Task: estimate the r²SCAN+rVV10 result for a surface Ir atom (bonded to 9 Ir, and to C of the adsorbate; 1.1 Å below the adsorbate-free surface's top heavy atom) beside reacted CF2 (split into CF (on Ir and O) and F (on Ir)) on Ir(111) surface with a 1/4 ML (2×2) oxygen overlayer in fcc hollow sites (θ = 0.98 nm⁻²) (remark: other products may be lower).
Answer: shortest bond length Ir-Ir 2.66 Å, longest bond length Ir-Ir 2.78 Å and bond length Ir-C (to the adsorbate) 1.98 Å